Simulation summary

1. CdS (space group P42/mnm): PBEsol K_0 56 GPa; vs experiment: CdS (P63mc): bulk modulus 64.3 GPa
2. PbGe7 (space group P-4m2): GFN1-xTB (tight binding) K_0 64 GPa